Calculated properties

Compound, Method, Remark, Segregation energy relative to the most stable site in bulk Ir (negative = favourable) [eV]
intergranular fluorine diffusion along the Σ3(111)[1-10] symmetrical tilt boundary in fcc iridium, RPBE, the same calculation in r2SCAN missed its lab check, -0.26